Simulation summary

Q: What does PBEsol on HSE06 bands + SOC give for ZrSiC2 [P3m1, trigonal] (remark: doubtful)?
A: The hole mobility at 300 K (along c) is 5.524 cm²/(V s) and the hole mobility at 300 K (normal to the strained plane) is 5.524 cm²/(V s).

Task: estimate the PBEsol on HSE06 bands + SOC result for r-BS [R-3m] (remark: doubtful).
Answer: hole mobility at 300 K (along c) 310.8 cm²/(V s)

Task: estimate the PBEsol on HSE06 bands + SOC result for ZnSiN2 [R3m, rhombohedral] (at p = 5 GPa) (remark: doubtful).
Answer: hole mobility at 300 K (along c) 13.15 cm²/(V s)

Q: What does PBEsol on HSE06 bands + SOC give for Al2CO [P-4m2, tetragonal] (remark: doubtful)?
A: The hole mobility at 300 K (along c) is 11.19 cm²/(V s).

Q: What does PBEsol on HSE06 bands + SOC give for ordered Zr0.5Ti0.5S2 [P-3m1, trigonal]?
A: The hole mobility at 300 K (along c) is 89.91 cm²/(V s) and the hole mobility at 300 K (normal to the strained plane) is 89.91 cm²/(V s).

Task: estimate the PBEsol on HSE06 bands + SOC result for 3R-MoSe2 [R3m] (remark: doubtful: the differences between the cells may be largely numerical noise or rounding).
Answer: hole mobility at 300 K (along c) 119.1 cm²/(V s) and hole mobility at 300 K (normal to the strained plane) 119.1 cm²/(V s)

Q: What does PBEsol on HSE06 bands + SOC give for AlSbSiS [P3m1, trigonal] (remark: doubtful)?
A: The hole mobility at 300 K (along c) is 0.558 cm²/(V s).

Q: What does PBEsol on HSE06 bands + SOC give for ordered Sn0.25Si0.25Ge0.5 [P-4m2, tetragonal] (remark: doubtful)?
A: The hole mobility at 300 K (along c) is 2741 cm²/(V s).